sodium ad-atom on a single freestanding sheet of 2H-phase WSe₂
functional: r2SCAN+rVV10
remark: depends on the cell's size; a carrier spreads over the cell; not checked against measurements
binding energy of the free neutral atom to the sheet (positive if bound): 0.90 eV

sodium ad-atom on a single freestanding sheet of 2H-phase MoS₂
functional: r2SCAN+rVV10
remark: depends on the cell's size; not checked against measurements
binding energy of the free neutral atom to the sheet (positive if bound): 1.61 eV

H adatom on free-standing monolayer GaSe
functional: rev-vdW-DF2
remark: the same atoms are lower as another defect; not checked against measurements
binding energy of the free neutral atom to the sheet (positive if bound): 0.61 eV

titanium interstitial embedded in the layer of an unsupported 2H-MoSe₂ monolayer
functional: rev-vdW-DF2
remark: the same atoms are lower as another defect; not checked against measurements
binding energy of the free neutral atom to the sheet (positive if bound): 2.87 eV

interstitial Si inside the layer in free-standing monolayer MoSi2N4
functional: r2SCAN+rVV10
remark: the same atoms are lower as another defect; not checked against measurements
binding energy of the free neutral atom to the sheet (positive if bound): -2.74 eV

S adsorbed on a freestanding phosphorene monolayer
functional: rev-vdW-DF2
remark: not checked against measurements
binding energy of the free neutral atom to the sheet (positive if bound): 3.11 eV

Sb adatom defect on a suspended 1T-SnSe₂ monolayer
functional: hybrid DFT (HSE06)
remark: depends on the cell's size; not checked against measurements
binding energy of the free neutral atom to the sheet (positive if bound): 1.48 eV

adsorbed hydrogen atom on a freestanding β-Sb monolayer
functional: hybrid DFT (HSE06)
remark: not checked against measurements
binding energy of the free neutral atom to the sheet (positive if bound): 1.14 eV

interstitial C inside the layer in free-standing monolayer 2H-WS2
functional: r2SCAN+rVV10
remark: the same atoms are lower as another defect; not checked against measurements
binding energy of the free neutral atom to the sheet (positive if bound): 2.67 eV

an adatom of S on free-standing monolayer h-BN
functional: rev-vdW-DF2
remark: not checked against measurements
binding energy of the free neutral atom to the sheet (positive if bound): 0.96 eV

an adatom of N on the S face on free-standing monolayer MoSSe (Janus 2H)
functional: rev-vdW-DF2
remark: the same atoms are lower as another defect; not checked against measurements
binding energy of the free neutral atom to the sheet (positive if bound): 1.69 eV

Ni adatom defect on a suspended 1T-SnS₂ monolayer
functional: r2SCAN+rVV10
remark: not checked against measurements
binding energy of the free neutral atom to the sheet (positive if bound): 4.38 eV

an adatom of F on free-standing monolayer GaTe
functional: rev-vdW-DF2
remark: the same atoms are lower as another defect; not checked against measurements
binding energy of the free neutral atom to the sheet (positive if bound): 2.77 eV

an adatom of Al on free-standing monolayer InSe
functional: rev-vdW-DF2
remark: depends on the cell's size; the same atoms are lower as another defect; not checked against measurements
binding energy of the free neutral atom to the sheet (positive if bound): 1.76 eV

Ti adatom defect on a suspended 1T-ZrS₂ monolayer
functional: r2SCAN+rVV10
remark: not checked against measurements
binding energy of the free neutral atom to the sheet (positive if bound): 4.70 eV

Cl_ads on free-standing monolayer puckered GeS
functional: hybrid DFT (HSE06)
remark: not checked against measurements
binding energy of the free neutral atom to the sheet (positive if bound): 1.83 eV